{"formula": "LaCoSi3", "sg": "#107", "xc": "r2SCAN", "electronic density of states near the Fermi level (within about 0.4 eV) [states/eV per atom]": 0.345}